Compound & Space group & Method & DOS effective mass md* of the conduction band [mₑ] & Nc at 300 K [per cm³] & CB1–CB2 separation [eV] & mh* [mₑ] & Density of states effective mass of holes [mₑ] & Valence band effective density of states Nv at 300 K [per cm³] \\
\hline
CsTl₂SbCl₆ & R3, No. 146 & r²SCAN+rVV10 & 1.7 & 5.5e+19 & 0.62 & 2.2 & 2.8 & 1.2e+20 \\
CsSbS2 & P21/c & r²SCAN+rVV10 & 1.7 & 5.6e+19 & 0.23 & 2.0 & 4.0 & 2e+20 \\